RPBE gives Pb2V2O5(SeO3)2 [P-1] (remark: it relaxed far from the starting structure) a lattice constant a of 8.964 Å, a lattice constant b of 7.680 Å, a lattice constant c of 10.919 Å, a cell angle α of 91.49 degrees, a cell angle β of 98.99 degrees and a cell angle γ of 102.81 degrees.
r2SCAN+rVV10 gives α-molybdic anhydride (remark: the highest of several in any direction) a LO phonon at Γ of 1061 cm⁻¹.